First-principles data

TlAcSn2Cl8 (P-1); r2SCAN+rVV10; average volume per atom: 27.3 A^3/atom